Calculated properties

Crystal & Space group & Method & Result \\
\hline
Tl2UPuO6 & Fm-3m & r2SCAN & magnetisation 0.29 T \\
rhombohedral PbCo$_3$(CO$_3$)$_4$ & #155 & r2SCAN+U & magnetisation 0.16 T \\
monoclinic Fe$_2$Pd$_5$Au$_2$ & #12 & r2SCAN & magnetisation 0.69 T; spin polarisation at Fermi level -56 % \\
Eu2Co4GeSi3 & P4mm & r2SCAN & magnetisation 0.005 T; spin polarisation at Fermi level -1 % \\